First-principles data

With r2SCAN, we obtain for MgMn3S4 (magnesium manganese sulfide) (space group No. 221) a net magnetic moment μ of 0.00 μB/atom. With r2SCAN, we obtain for Hf2Zr2S3 (hafnium zirconium sulfide) (space group No. 164) a net magnetic moment μ of 0.00 μB/atom. With HSE06, we obtain for BaCuSeF (space group No. 129) a net magnetic moment μ of 0.00 μB/atom. Calculations on SnClF (space group Pnma) with rev-vdW-DF2 yield a net magnetic moment μ of 0.00 μB/atom. With r2SCAN, we obtain for RuAs2O6 (space group No. 162) a net magnetic moment μ of 0.00 μB/atom. Calculations on LaAgCdP2 (space group P3m1) with r2SCAN yield a net magnetic moment μ of 0.00 μB/atom. Calculations on CsNaO (cesium sodium oxide) (space group No. 129) with r2SCAN+rVV10 yield a net magnetic moment μ of 0.00 μB/atom. Calculations on Mg3CAs (space group Pm-3m) with r2SCAN (remark: the magnetic order is undecided) yield a net magnetic moment μ of 0.11 μB/atom. Calculations on the Ra-Ba-Pt compound Ra3BaPt2 (space group No. 164) with r2SCAN yield a net magnetic moment μ of 0.00 μB/atom. With r2SCAN+D4, we obtain for (C4H5O2N3)(NH3) (space group P1) a net magnetic moment μ of 0.00 μB/atom. Calculations on GeH (space group P63/mmc) with HSE06+D3 yield a net magnetic moment μ of 0.00 μB/atom. Calculations on Zr2Ru3Sb2 (zirconium ruthenium antimonide) (space group No. 160) with r2SCAN yield a net magnetic moment μ of 0.00 μB/atom. Calculations on BaGe3Te4 (space group No. 166) with r2SCAN+rVV10 yield a net magnetic moment μ of 0.00 μB/atom. Calculations on NaIr2Si2 (sodium iridium silicide) (space group No. 139) with PBEsol yield a net magnetic moment μ of 0.00 μB/atom. Calculations on the Pd-Pt-Tl-In compound Pd2PtTl2In (space group No. 65) with r2SCAN yield a net magnetic moment μ of 0.00 μB/atom. Calculations on K2ZnSiSe4 (space group I-4) with r2SCAN+rVV10 yield a net magnetic moment μ of 0.00 μB/atom. With r2SCAN+D4, we obtain for Nb7Se2 (niobium selenide) (space group No. 139) a net magnetic moment μ of 0.00 μB/atom. Calculations on LiAgSO4 (space group No. 82) with r2SCAN+rVV10 yield a net magnetic moment μ of 0.00 μB/atom. With r2SCAN+rVV10, we obtain for In4Ga3Se3 (indium gallium selenide) (space group No. 147) a net magnetic moment μ of 0.00 μB/atom. Calculations on zinc diiodide (space group No. 115) with r2SCAN+rVV10 yield a net magnetic moment μ of 0.00 μB/atom. Calculations on Na2MgCdP2 (sodium magnesium cadmium phosphide) (space group No. 72) with r2SCAN+rVV10 yield a net magnetic moment μ of 0.00 μB/atom. With r2SCAN, we obtain for Li7O2BrCl2 (space group No. 139) a net magnetic moment μ of 0.00 μB/atom. Calculations on RbLa2CuSe4 (rubidium lanthanum copper selenide) (space group No. 63) with r2SCAN yield a net magnetic moment μ of 0.00 μB/atom. With r2SCAN, we obtain for chalcopyrite lithium indium telluride a net magnetic moment μ of 0.00 μB/atom. With r2SCAN, we obtain for Na2RuPdAs2 (sodium ruthenium palladium arsenide) (space group No. 129) a net magnetic moment μ of 0.00 μB/atom. With r2SCAN, we obtain for Al5Si5C6N4 (space group No. 156) a net magnetic moment μ of 0.00 μB/atom. With r2SCAN, we obtain for Hg3RhSe2F5 (space group No. 8) a net magnetic moment μ of 0.00 μB/atom. Calculations on Ra2AsBr (space group No. 166) with r2SCAN+rVV10 yield a net magnetic moment μ of 0.00 μB/atom. With r2SCAN, we obtain for SrPb3Bi4 (space group Pm-3m) a net magnetic moment μ of 0.00 μB/atom. Calculations on LuPb2 (space group I4/mmm) with r2SCAN+rVV10 yield a net magnetic moment μ of 0.00 μB/atom. Calculations on the Li-Ti-Tc-In compound LiTi2TcIn2 (space group No. 123) with r2SCAN yield a net magnetic moment μ of 0.00 μB/atom. With r2SCAN+rVV10, we obtain for TiP2S7 (space group C2) a net magnetic moment μ of 0.00 μB/atom.